DFT results

Q: What does r2SCAN meta-GGA give for zinc-blende GaP (F-43m)?
A: The in-plane strain for the best match to the Si(001) substrate without symmetry breaking is 0.1 %, the minimum matching area on Si(001) within 2% lattice mismatch is 15 Å², the lattice mismatch strain with Si(001) for the best simple match that retains symmetry is 0.1 % and the strain ε at the optimal simple lattice match with Si(001) is 0.1 %.

Q: What does r2SCAN meta-GGA give for tetragonal BeP2Zn2 (P42/nmc)?
A: The in-plane strain for the best match to the Si(001) substrate without symmetry breaking is 1.4 %, the minimum matching area on Si(001) within 2% lattice mismatch is 59 Å², the lattice mismatch strain with Si(001) for the best simple match that retains symmetry is 1.4 % and the strain ε at the optimal simple lattice match with Si(001) is 1.4 %.

Q: What does r2SCAN meta-GGA give for tetragonal As8BBeGa5Si (P-42m)?
A: The in-plane strain for the best match to the Si(001) substrate without symmetry breaking is 0.4 %, the minimum matching area on Si(001) within 2% lattice mismatch is 30 Å², the lattice mismatch strain with Si(001) for the best simple match that retains symmetry is 0.4 % and the strain ε at the optimal simple lattice match with Si(001) is 0.4 %.

Task: estimate the r2SCAN meta-GGA result for tetragonal O4RbScSi (I-4).
Answer: in-plane strain for the best match to the Si(001) substrate without symmetry breaking 4.4 %, minimum matching area on Si(001) within 2% lattice mismatch 133 Å², lattice mismatch strain with Si(001) for the best simple match that retains symmetry 4.4 % and strain ε at the optimal simple lattice match with Si(001) 4.4 %

Task: estimate the r2SCAN meta-GGA result for tetragonal P4SiZn4 (P-4m2).
Answer: in-plane strain for the best match to the Si(001) substrate without symmetry breaking 0.4 %, minimum matching area on Si(001) within 2% lattice mismatch 59 Å², lattice mismatch strain with Si(001) for the best simple match that retains symmetry 0.4 % and strain ε at the optimal simple lattice match with Si(001) 0.4 %

Q: What does r2SCAN meta-GGA give for Ca2MgCdZr2Ti2O12 (P42)?
A: The in-plane strain for the best match to the Si(001) substrate without symmetry breaking is 0.6 %, the minimum matching area on Si(001) within 2% lattice mismatch is 59 Å², the lattice mismatch strain with Si(001) for the best simple match that retains symmetry is 0.6 % and the strain ε at the optimal simple lattice match with Si(001) is 0.6 %.

Q: What does r2SCAN meta-GGA give for tetragonal AlO6ScY2 (P42)?
A: The in-plane strain for the best match to the Si(001) substrate without symmetry breaking is 0.4 %, the minimum matching area on Si(001) within 2% lattice mismatch is 59 Å², the lattice mismatch strain with Si(001) for the best simple match that retains symmetry is 0.4 % and the strain ε at the optimal simple lattice match with Si(001) is 0.4 %.

Task: estimate the r2SCAN meta-GGA result for tetragonal Ge9LiRb3 (P4).
Answer: in-plane strain for the best match to the Si(001) substrate without symmetry breaking 1.6 %, minimum matching area on Si(001) within 2% lattice mismatch 59 Å², lattice mismatch strain with Si(001) for the best simple match that retains symmetry 1.6 % and strain ε at the optimal simple lattice match with Si(001) 1.6 %

Task: estimate the r2SCAN meta-GGA result for tetragonal AlLaO6ScY (P42).
Answer: in-plane strain for the best match to the Si(001) substrate without symmetry breaking 0.6 %, minimum matching area on Si(001) within 2% lattice mismatch 59 Å², lattice mismatch strain with Si(001) for the best simple match that retains symmetry 0.6 % and strain ε at the optimal simple lattice match with Si(001) 0.6 %

Q: What does r2SCAN meta-GGA give for tetragonal As16B2Be3Ga8GeSi2 (P-4)?
A: The in-plane strain for the best match to the Si(001) substrate without symmetry breaking is 0.0 %, the minimum matching area on Si(001) within 2% lattice mismatch is 30 Å², the lattice mismatch strain with Si(001) for the best simple match that retains symmetry is 0.0 % and the strain ε at the optimal simple lattice match with Si(001) is 0.0 %.

Task: estimate the r2SCAN meta-GGA result for tetragonal CuNa3O12Ta4 (P-4m2).
Answer: in-plane strain for the best match to the Si(001) substrate without symmetry breaking 0.0 %, minimum matching area on Si(001) within 2% lattice mismatch 59 Å², lattice mismatch strain with Si(001) for the best simple match that retains symmetry 0.0 % and strain ε at the optimal simple lattice match with Si(001) 0.0 %

Q: What does r2SCAN meta-GGA give for tetragonal Ga2GeP4Zn (P-42m)?
A: The in-plane strain for the best match to the Si(001) substrate without symmetry breaking is 0.0 %, the minimum matching area on Si(001) within 2% lattice mismatch is 30 Å², the lattice mismatch strain with Si(001) for the best simple match that retains symmetry is 0.0 % and the strain ε at the optimal simple lattice match with Si(001) is 0.0 %.